DFT results

Crystal; Symmetry; System; Theory; Density of states within about 0.4 eV of the Fermi energy [states/eV per atom]
Zr2TiNi; P4/mmm; -; DFT-PBEsol; 1.054
Ca3Cu2O5; #71; -; DFT-r2SCAN; 0.188
Ba2Au3CuAs4; #21; lithium incorporated on the gold sublattice (Li_Au) (5-fold site), 1/9 substitution; DFT-HSE06; 0.297
V6Ge2P; #157; neutral antisite germanium on the vanadium sublattice (Ge_V) (13-fold site), 27 atoms/cell; DFT-PBEsol; 0.842